Simulation summary

YbOs2 [P63/mmc] / r2SCAN / shear elastic modulus: 52.8 GPa / elastic modulus: 147 GPa / Poisson ratio (ν): 0.39 / ρ: 17.6 g/cm^3 / bulk modulus: 216 GPa / Ranganathan–Ostoja-Starzewski anisotropy index: 0.06
YMg5Rh2 [Immm] / r2SCAN / shear elastic modulus: 26.0 GPa / elastic modulus: 69.0 GPa / Poisson ratio (ν): 0.33 / ρ: 4.24 g/cm^3 / bulk modulus: 66.3 GPa / Ranganathan–Ostoja-Starzewski anisotropy index: 2.1
BaFe8As4 [I4/m] / r2SCAN / shear elastic modulus: 40.8 GPa / elastic modulus: 106 GPa / Poisson ratio (ν): 0.30 / ρ: 6.91 g/cm^3 / bulk modulus: 89.0 GPa / Ranganathan–Ostoja-Starzewski anisotropy index: 0.92
LaCu4Al6 [P-6m2] / r2SCAN / shear elastic modulus: 65.7 GPa / elastic modulus: 164 GPa / Poisson ratio (ν): 0.25 / ρ: 5.30 g/cm^3 / bulk modulus: 107 GPa / Ranganathan–Ostoja-Starzewski anisotropy index: 0.15
Ti4Ni2N [Fd-3m] / r2SCAN / shear elastic modulus: 96.3 GPa / elastic modulus: 248 GPa / Poisson ratio (ν): 0.29 / ρ: 6.02 g/cm^3 / bulk modulus: 195 GPa / Ranganathan–Ostoja-Starzewski anisotropy index: 0.03
ScHfZrIn [P4/nmm] / r2SCAN / shear elastic modulus: 45.4 GPa / elastic modulus: 116 GPa / Poisson ratio (ν): 0.28 / ρ: 7.96 g/cm^3 / bulk modulus: 87.5 GPa / Ranganathan–Ostoja-Starzewski anisotropy index: 0.66
ZrPtCu4 [F-43m] / r2SCAN / shear elastic modulus: 75.5 GPa / elastic modulus: 199 GPa / Poisson ratio (ν): 0.32 / ρ: 11.2 g/cm^3 / bulk modulus: 184 GPa / Ranganathan–Ostoja-Starzewski anisotropy index: 0.02
Cs2PbNb6Cl18 [R-3] / r2SCAN+rVV10 / shear elastic modulus: 13.9 GPa / elastic modulus: 35.5 GPa / Poisson ratio (ν): 0.28 / ρ: 4.11 g/cm^3 / bulk modulus: 26.8 GPa / Ranganathan–Ostoja-Starzewski anisotropy index: 0.87